Calculated properties

HSE run on monoclinic (P21/c) HfO2 with V on 6.25% of cation sites and N on 3.12% of anion sites, stress-free, one quasi-random Hf30V2O62N2 cell (remark: not checked against measurements) finished: calculated electronic band gap (counting any defect levels) = 3.99 eV
DFT-LDA run on Zr-substituted anatase TiO2 (2 Zr on Ti sites per 8 formula units), one quasi-random cell, stress-free, space group P-1 (remark: not checked against measurements) finished: calculated electronic band gap = 2.13 eV
GGA-PBEsol run on wurtzite GaN with Yb on 16.7% of the cation sites, stress-free, one quasi-random Ga40Yb8N48 cell (remark: the same calculation in HSE06 missed its lab check; 4f levels left out) finished: calculated electronic band gap (counting any defect levels) = 1.94 eV
HSE06 on r2SCAN+rVV10 geometries run on Hf0.5Zr0.5O2 in the monoclinic P21/c phase, clamped to the polar phase's (001) plane at -1% biaxial strain, in its own lowest orientation, one quasi-random Hf16Zr16O64 cell (remark: not checked against measurements) finished: calculated electronic band gap = 5.48 eV
HSE06 on r2SCAN+rVV10 geometries run on strontium-doped HfO2 in the polar Pca2_1 phase, Sr on 6.25% of cation sites with compensating V_O on 3.12% of O sites, (001) film at 0% biaxial strain, one quasi-random Hf30Sr2O62 cell (remark: not checked against measurements) finished: calculated electronic band gap (counting any defect levels) = 5.19 eV
r²SCAN run on monoclinic (P21/c) Hf0.5Zr0.5O2 with Er on 6.25% of the cation sites and compensating vacancies on 1.56% of the O sites, clamped to the polar phase's (001) plane at 0% biaxial strain, in its own lowest orientation, one quasi-random Hf15Zr15Er2O63 cell (remark: not checked against measurements; 4f levels left out) finished: calculated electronic band gap (counting any defect levels) = 4.22 eV
DFT-LDA run on anatase-phase TiO2 with 1 La substituted for Ti and 1 H inserted interstitially in a cell of 16 formula units, lowest arrangement found, stress-free, space group Pm (remark: not checked against measurements) finished: calculated electronic band gap = 2.05 eV
HSE06 on r2SCAN+rVV10 geometries run on Sr-alloyed rock-salt MgO containing 2 Sr in place of Mg per 16 formula units, one quasi-random cell, stress-free, space group Fmmm (remark: not checked against measurements) finished: calculated electronic band gap = 5.81 eV
rev-vdW-DF2 run on a bilayer of α-In2Se3 (fourfold side up) on α-In2Se3 (fourfold side down) in AbBcA BaCcB stacking, at +4% biaxial strain, sites lettered from the bottom, anions in capitals (remark: not checked against measurements; rough, as the gap is nearly or fully closed) finished: calculated electronic band gap = 0.06 eV
DFT-LDA run on 5-layer stack of WS2 in AbA CaC AbA BcB CbC stacking, sites lettered from the bottom, anions in capitals (remark: not checked against measurements) finished: calculated electronic band gap = 0.93 eV
GGA-PBEsol run on monoclinic (P21/c) Hf0.5Zr0.5O2 with Al on 3.12% of cation sites and F on 1.56% of anion sites, stress-free, one quasi-random Zr16Hf15AlO63F cell (remark: not checked against measurements) finished: calculated electronic band gap (counting any defect levels) = 3.72 eV
r²SCAN run on ZrO2, tetragonal, S.G. P42/nmc, clamped to the polar phase's (101) plane at +3% biaxial strain, in its own lowest orientation (remark: not checked against measurements; the tetragonal cell is distorted, and is tetragonal only on average) finished: calculated electronic band gap = 4.59 eV
r2SCAN+rVV10 run on rs-AlN with 25 cation% Y, stress-free, one quasi-random Al36Y12N48 cell (remark: the same calculation in HSE06 missed its lab check) finished: calculated electronic band gap (counting any defect levels) = 2.48 eV
HSE06 on r2SCAN+rVV10 geometries run on monoclinic (P21/c) Hf0.5Zr0.5O2 with Fe on 6.25% of the cation sites and compensating vacancies on 1.56% of the O sites, stress-free, one quasi-random Hf15Zr15Fe2O63 cell (remark: not checked against measurements) finished: calculated electronic band gap (counting any defect levels) = 3.78 eV
HSE06 on r2SCAN+rVV10 geometries run on oxygen-deficient tetragonal Hf0.25Zr0.75O2 (P42/nmc), 6.25% of O sites vacant with no charge compensation, stress-free, one quasi-random Zr24Hf8O60 cell (remark: not checked against measurements) finished: calculated electronic band gap (counting any defect levels) = 1.50 eV
r²SCAN run on P21/c ZrO2 co-doped with 3.12% La and 3.12% Al on the cation sublattice, charge-compensated by vacancies on 1.56% of O sites, stress-free, one quasi-random Zr30LaAlO63 cell (remark: not checked against measurements) finished: calculated electronic band gap (counting any defect levels) = 3.86 eV